First-principles data

Compound; Symmetry; System; Theory; Remark; Result
Fe1 Ge4 Ni1 Y2; #38; -; MACE-MPA-0 (machine-learned potential); without LO-TO splitting; highest optical phonon frequency at Γ 281 cm⁻¹
Ti2MoGe2Si4; -; (001) film, about 13 Å thick (on the ordered crystal's own axes), with Sn for the outermost Si; r2SCAN; doubtful; work function Φ 3.62 eV